{"formula": "CaZn₂As₂", "sg": "P-3m1, No. 164", "xc": "PBE", "mean electron mass [electron masses]": 0.20}